DFT results

We ran r2SCAN on interstitial C near the interface of SiO2 on 4H-SiC(11-20) (0.9 Å into the amorphous SiO2 from interface 1, bonded to 1 C + 1 O at charge +2, bonded to 1 O at charge -2) (remark: one site in one model; shallow levels aren't counted; includes a wider rearrangement of the stack; the defect moves or rebonds away from this site) and found that its stable charge state q for all Fermi levels in the 4H-SiC gap is 0.00 e.